Calculated properties

We ran PBEsol on r²SCAN geometries on nickel diffusion via vacancies in RuTi (space group #221) (at a Ru lattice site with a paired Ru vacancy, rich limits bounded by the pure elements or by spontaneously forming vacancies, no competing compounds included) (remark: the same calculation in r2SCAN missed its lab check; an upper bound; diffusion in real samples may be far faster) and found that its activation energy of diffusion with equilibrium vacancies, Ru-rich is 6.60 eV and its activation energy of diffusion with equilibrium vacancies, Ti-rich is 5.09 eV.

When beryllium diffusion via vacancies in NiAl (space group #221) (at a Ni lattice site with a paired Ni vacancy, rich limits bounded by the pure elements or by spontaneously forming vacancies, no competing compounds included) is calculated with PBEsol on r²SCAN geometries (remark: the same calculation in r2SCAN missed its lab check; an upper bound; diffusion in real samples may be far faster), the activation energy of diffusion with equilibrium vacancies, Ni-rich is 3.53 eV and the activation energy of diffusion with equilibrium vacancies, Al-rich is 2.41 eV.

When indium diffusion via vacancies in TaN (space group #187) (at a N lattice site with a paired N vacancy, rich limits bounded by the pure elements or by spontaneously forming vacancies, no competing compounds included) is calculated with r²SCAN (remark: this method missed its lab check; may not be converged with the cell's size; a structure wasn't relaxed in its final electronic state; diffusion in real samples may be far faster), the activation energy of diffusion with equilibrium vacancies, Ta-rich is 5.78 eV and the activation energy of diffusion with equilibrium vacancies, N-rich is 8.43 eV.

We ran PBEsol on r²SCAN geometries on zirconium diffusion via vacancies in Nb₄N₃ (space group #139) (at a Nb lattice site with a paired Nb vacancy, rich limits bounded by the pure elements or by spontaneously forming vacancies, no competing compounds included) (remark: the same calculation in r2SCAN missed its lab check; diffusion in real samples may be far faster) and found that its activation energy of diffusion with equilibrium vacancies, Nb-rich is 6.03 eV and its activation energy of diffusion with equilibrium vacancies, N-rich is 3.99 eV.

When antimony diffusion via vacancies in HfC (space group #225) (at a Hf lattice site with a paired Hf vacancy, rich limits bounded by the pure elements or by spontaneously forming vacancies, no competing compounds included) is calculated with PBEsol on r²SCAN geometries (remark: the same calculation in r2SCAN missed its lab check; a lower path may be missing; diffusion in real samples may be far faster), the activation energy of diffusion with equilibrium vacancies, Hf-rich is 11.44 eV and the activation energy of diffusion with equilibrium vacancies, C-rich is 10.22 eV.

We ran PBEsol on r²SCAN geometries on scandium diffusion via vacancies in VN (space group #187) (substitutional on the V site, paired with a V vacancy, chemical potentials limited by the elemental phases or spontaneous vacancy formation, competing compounds neglected) (remark: the same calculation in r2SCAN missed its lab check; a structure wasn't relaxed in its final electronic state; diffusion in real samples may be far faster) and found that its activation energy of diffusion with equilibrium vacancies, V-rich is 6.85 eV and its activation energy of diffusion with equilibrium vacancies, N-rich is 4.09 eV.

When palladium diffusion via vacancies in Mo₂C (space group #60) (on the Mo site, paired with a V_Mo, axes a < c < b, rich limits from the pure elements or spontaneous vacancy formation, competing phases ignored) is calculated with RPBE on r²SCAN geometries (remark: the same calculation in r2SCAN missed its lab check; diffusion in real samples may be far faster), the activation energy of diffusion with equilibrium vacancies, Mo-rich is 4.82 eV and the activation energy of diffusion with equilibrium vacancies, C-rich is 4.55 eV.

We ran optB86b-vdW on r²SCAN geometries on scandium diffusion via vacancies in Ti₃SiC₂ (space group #194) (substitutional on the Si site, paired with V_Si) (remark: the same calculation in r2SCAN missed its lab check; diffusion in real samples may be far faster) and found that its activation energy for diffusion including the vacancy formation energy relative to bulk silicon is 3.29 eV.

We ran RPBE on r²SCAN geometries on vanadium diffusion via vacancies in ScAl (space group #221) (at an Al lattice site with a paired Al vacancy, rich limits bounded by the pure elements or by spontaneously forming vacancies, no competing compounds included) (remark: the same calculation in r2SCAN missed its lab check; the whole cell distorts, so it may depend on the cell's size; an upper bound; diffusion in real samples may be far faster) and found that its activation energy of diffusion with equilibrium vacancies, Sc-rich is 2.98 eV and its activation energy of diffusion with equilibrium vacancies, Al-rich is 3.84 eV.

When Fe migration by the vacancy mechanism in Ni2Al3 (space group P-3m1) (on Al's site, paired with a vacancy of Al, rich limits set by the pure elements or spontaneous vacancies, ignoring other compounds) is calculated with RPBE on r²SCAN geometries (remark: the same calculation in r2SCAN missed its lab check; diffusion in real samples may be far faster), the activation energy of diffusion with equilibrium vacancies, Ni-rich is 2.58 eV and the activation energy of diffusion with equilibrium vacancies, Al-rich is 3.58 eV.

We ran optB86b-vdW on r²SCAN geometries on rhodium diffusion via vacancies in TiSi (space group #62) (substituting for Si, with an Si vacancy partner, cell setting b < c < a, rich conditions bounded by the elemental phases or by spontaneous vacancy formation, other compounds neglected) (remark: the same calculation in r2SCAN missed its lab check; an upper bound; diffusion in real samples may be far faster) and found that its activation energy of diffusion with equilibrium vacancies, Ti-rich is 3.09 eV and its activation energy of diffusion with equilibrium vacancies, Si-rich is 4.64 eV.

When chromium diffusion via vacancies in Ti₂CN (space group #141) (ordered-alloy cell, substitutional defect at Ti as a complex with a Ti monovacancy) is calculated with r²SCAN (remark: this method missed its lab check; diffusion in real samples may be far faster), the activation energy for diffusion including the vacancy formation energy relative to bulk titanium is 9.85 eV.

When aluminum diffusion via vacancies in Pd₂Si (space group #189) (at a Pd lattice site with a paired Pd vacancy, rich limits bounded by the pure elements or by spontaneously forming vacancies, no competing compounds included) is calculated with PBEsol on r²SCAN geometries (remark: the same calculation in r2SCAN missed its lab check; diffusion in real samples may be far faster), the activation energy of diffusion with equilibrium vacancies, Pd-rich is 2.84 eV and the activation energy of diffusion with equilibrium vacancies, Si-rich is 1.69 eV.

When rhodium diffusion via vacancies in AuAl₂ (space group #225) (at an Al lattice site with a paired Al vacancy, rich limits bounded by the pure elements or by spontaneously forming vacancies, no competing compounds included) is calculated with PBEsol on r²SCAN geometries (remark: the same calculation in r2SCAN missed its lab check; diffusion in real samples may be far faster), the activation energy of diffusion with equilibrium vacancies, Au-rich is 2.05 eV and the activation energy of diffusion with equilibrium vacancies, Al-rich is 2.73 eV.

When Ti migration by the vacancy mechanism in NiSi2 (space group Fm-3m) (on Ni's site, paired with a vacancy of Ni, rich limits set by the pure elements or spontaneous vacancies, ignoring other compounds) is calculated with optB86b-vdW on r²SCAN geometries (remark: the same calculation in r2SCAN missed its lab check; an upper bound; diffusion in real samples may be far faster), the activation energy of diffusion with equilibrium vacancies, Ni-rich is 3.47 eV and the activation energy of diffusion with equilibrium vacancies, Si-rich is 2.49 eV.

We ran r²SCAN on scandium diffusion via vacancies in NbN (space group #187) (at a Nb lattice site with a paired Nb vacancy, rich limits bounded by the pure elements or by spontaneously forming vacancies, no competing compounds included) (remark: this method missed its lab check; diffusion in real samples may be far faster) and found that its activation energy of diffusion with equilibrium vacancies, Nb-rich is 6.20 eV and its activation energy of diffusion with equilibrium vacancies, N-rich is 3.54 eV.

We ran PBEsol on r²SCAN geometries on lanthanum diffusion via vacancies in Zr (space group #194) (substitutional on the Zr site, paired with V_Zr) (remark: the same calculation in r2SCAN missed its lab check on differences between solutes) and found that its diffusion activation energy at the equilibrium vacancy concentration is 2.51 eV and its Q at fixed vacancy concentration is 0.33 eV.

We ran RPBE on r²SCAN geometries on Cd migration by the vacancy mechanism in WC (space group P-6m2) (on C's site, paired with a vacancy of C, rich limits set by the pure elements or spontaneous vacancies, ignoring other compounds) (remark: the same calculation in r2SCAN missed its lab check; an upper bound; diffusion in real samples may be far faster) and found that its activation energy of diffusion with equilibrium vacancies, W-rich is 4.37 eV and its activation energy of diffusion with equilibrium vacancies, C-rich is 4.78 eV.

When rhenium diffusion via vacancies in IrSi (space group #62) (substitutional on the Ir site, paired with an Ir vacancy, b < a < c setting, chemical potentials limited by the elemental phases or spontaneous vacancy formation, competing compounds neglected) is calculated with r²SCAN (remark: this method missed its lab check; diffusion in real samples may be far faster), the activation energy of diffusion with equilibrium vacancies, Ir-rich is 4.77 eV and the activation energy of diffusion with equilibrium vacancies, Si-rich is 3.31 eV.